r²SCAN with spin–orbit coupling predicts that RbAgBeBr4 (P21/m) has a spin splitting ΔEVB of 0.00 meV, a valence-band spin-splitting coefficient α of 0.00 eV Å, a SOC-induced conduction-band spin splitting of 0.00 meV and a spin-splitting coefficient α for conduction electrons of 0.00 eV Å.
r²SCAN with spin–orbit coupling predicts that C₂H₆O₂N₄ (P2₁/c) has a spin splitting ΔEVB of 0.00 meV, a valence-band spin-splitting coefficient α of 0.00 eV Å, a SOC-induced conduction-band spin splitting of 0.00 meV and a spin-splitting coefficient α for conduction electrons of 0.00 eV Å.
r²SCAN with spin–orbit coupling gives C10H16F6N10O2Si (P-1) a spin splitting ΔEVB of 0.00 meV, a valence-band spin-splitting coefficient α of 0.00 eV Å, a SOC-induced conduction-band spin splitting of 0.00 meV and a spin-splitting coefficient α for conduction electrons of 0.00 eV Å.
r²SCAN with spin–orbit coupling predicts that C₆H₁₁N₇O₄ (P1̄) has a spin splitting ΔEVB of 0.00 meV, a valence-band spin-splitting coefficient α of 0.00 eV Å, a SOC-induced conduction-band spin splitting of 0.00 meV and a spin-splitting coefficient α for conduction electrons of 0.00 eV Å.
r²SCAN with spin–orbit coupling predicts that AuNpO5 (C2/m) has a spin splitting ΔEVB of 0.00 meV, a valence-band spin-splitting coefficient α of 0.00 eV Å, a SOC-induced conduction-band spin splitting of 0.00 meV and a spin-splitting coefficient α for conduction electrons of 0.00 eV Å.
r²SCAN with spin–orbit coupling predicts that N2TeS2 (C2/m) has a spin splitting ΔEVB of 0.00 meV, a valence-band spin-splitting coefficient α of 0.00 eV Å, a SOC-induced conduction-band spin splitting of 0.00 meV and a spin-splitting coefficient α for conduction electrons of 0.00 eV Å.
r²SCAN with spin–orbit coupling gives CaO₂ (Pna2₁) a spin splitting ΔEVB of 2 meV and a SOC-induced conduction-band spin splitting of 2 meV.
r²SCAN with spin–orbit coupling predicts that CuInZrS₃ (Cmcm) has a spin splitting ΔEVB of 0.00 meV, a valence-band spin-splitting coefficient α of 0.00 eV Å, a SOC-induced conduction-band spin splitting of 0.00 meV and a spin-splitting coefficient α for conduction electrons of 0.00 eV Å.
r²SCAN with spin–orbit coupling gives CaGa₂O₄ (Pna2₁) a spin splitting ΔEVB of 5 meV, a valence-band spin-splitting coefficient α of 0.11 eV Å and a SOC-induced conduction-band spin splitting of 0.00 meV.
r²SCAN with spin–orbit coupling predicts that Ba2(C3O3N3)(OCN) (P-1) has a spin splitting ΔEVB of 0.00 meV, a valence-band spin-splitting coefficient α of 0.00 eV Å, a SOC-induced conduction-band spin splitting of 0.00 meV and a spin-splitting coefficient α for conduction electrons of 0.00 eV Å.
r²SCAN with spin–orbit coupling predicts that C₅H₆N₂OSe (P2₁/c) has a spin splitting ΔEVB of 0.00 meV, a valence-band spin-splitting coefficient α of 0.00 eV Å, a SOC-induced conduction-band spin splitting of 0.00 meV and a spin-splitting coefficient α for conduction electrons of 0.00 eV Å.
r²SCAN with spin–orbit coupling gives NaHg2TcO4 (I-4m2) a spin splitting ΔEVB of 0.00 meV and a SOC-induced conduction-band spin splitting of 6 meV.
r²SCAN with spin–orbit coupling predicts that C2H5O6P (P21/c) has a spin splitting ΔEVB of 0.00 meV, a valence-band spin-splitting coefficient α of 0.00 eV Å, a SOC-induced conduction-band spin splitting of 0.00 meV and a spin-splitting coefficient α for conduction electrons of 0.00 eV Å.
r²SCAN with spin–orbit coupling predicts that AcB₂O₄Br (P1̄) has a spin splitting ΔEVB of 0.00 meV, a valence-band spin-splitting coefficient α of 0.00 eV Å, a SOC-induced conduction-band spin splitting of 0.00 meV and a spin-splitting coefficient α for conduction electrons of 0.00 eV Å.
r²SCAN with spin–orbit coupling predicts that PaCu₄Ag (F4̄3m) has a spin splitting ΔEVB of 150 meV and a SOC-induced conduction-band spin splitting of 20 meV.
r²SCAN with spin–orbit coupling gives Tl₂(SeH)I (P2₁/m) a spin splitting ΔEVB of 0.00 meV, a valence-band spin-splitting coefficient α of 0.00 eV Å, a SOC-induced conduction-band spin splitting of 0.00 meV and a spin-splitting coefficient α for conduction electrons of 0.00 eV Å.